r2SCAN run on BaBS3 [P21/c], (101) surface finished: VBM depth below vacuum = 5.4 eV
r2SCAN+rVV10 run on GaAsS3 [Cmc21], (010) surface finished: VBM depth below vacuum = 5.7 eV
r2SCAN run on InTl2NaF6 [Fm-3m], (100) surface finished: VBM depth below vacuum = 7.2 eV
r2SCAN run on Mg2Cs3F7 [I4/mmm], (001) surface finished: VBM depth below vacuum = 5.8 eV
r2SCAN run on WBa3N4 [Pbca], (021) surface finished: VBM depth below vacuum = 2.6 eV
r2SCAN run on Al2GeTe [I-42d], (110) surface finished: VBM depth below vacuum = 5.0 eV
r2SCAN run on Mg2CdO3 [P-3m1], (10-12) surface finished: VBM depth below vacuum = 5.3 eV
r2SCAN run on K2GeOS2 [C2/m], (001) surface finished: VBM depth below vacuum = 5.9 eV
r2SCAN run on dolomite-type MgSnB2O6, (10-14) surface finished: VBM depth below vacuum = 7.1 eV
r2SCAN+rVV10 run on CdCa2As2 [Cmc21], (130) surface finished: VBM depth below vacuum = 3.6 eV
r2SCAN run on ZnMg2O3 [P-3m1], (10-12) surface finished: VBM depth below vacuum = 5.2 eV
r2SCAN run on MoMgO4 [P-1], (010) surface finished: VBM depth below vacuum = 7.2 eV
r2SCAN run on ReO3-type ZrCaF6, (100) surface finished: VBM depth below vacuum = 9.8 eV
r2SCAN run on Zn2CaN2 [P-3m1], (0001) surface finished: VBM depth below vacuum = 3.9 eV
r2SCAN+rVV10 run on Bi2Sn3Te6 [R-3m], (0001) surface finished: VBM depth below vacuum = 4.8 eV
r2SCAN run on BeSr2O3 [Cmce], (010) surface finished: VBM depth below vacuum = 3.1 eV
r2SCAN run on half-Heusler MgLiSb, (110) surface finished: VBM depth below vacuum = 4.6 eV
r2SCAN run on MgB2O4 [C2/c], (100) surface finished: VBM depth below vacuum = 7.2 eV
r2SCAN run on alpha-LaB3O6, (10-1) surface finished: VBM depth below vacuum = 6.5 eV
r2SCAN run on Fe2Bi5O12 [C2/m], (11-1) surface finished: VBM depth below vacuum = 4.9 eV
r2SCAN run on BaSiP2 [C2/c], (001) surface finished: VBM depth below vacuum = 4.4 eV
r2SCAN run on AuSiP [R3m], (11-20) surface finished: VBM depth below vacuum = 5.7 eV
r2SCAN run on orthorhombic CaCl2 [Pnnm], (110) surface finished: VBM depth below vacuum = 7.8 eV
r2SCAN+rVV10 run on CuNa2As [Cmcm], (100) surface finished: VBM depth below vacuum = 2.4 eV
r2SCAN run on LiScO2 [I41/amd], (001) surface finished: VBM depth below vacuum = 5.0 eV
r2SCAN run on CsHSeO4 [P21/c], (100) surface finished: VBM depth below vacuum = 7.7 eV
r2SCAN+rVV10 run on CaPbTe2 [P4/mmm], (110) surface finished: VBM depth below vacuum = 4.6 eV
r2SCAN+rVV10 run on RbK2Au3P2 [R-3m], (0001) surface finished: VBM depth below vacuum = 2.3 eV
r2SCAN run on Ga2Si2O7 [C2/m], (110) surface finished: VBM depth below vacuum = 8.2 eV
r2SCAN run on HfBa2O4 [I4/mmm], (001) surface finished: VBM depth below vacuum = 3.8 eV
r2SCAN run on NaKSO4 [P3m1], (11-20) surface finished: VBM depth below vacuum = 6.4 eV
r2SCAN run on half-Heusler ScNiSb [F-43m], (110) surface, no spin finished: VBM depth below vacuum = 3.9 eV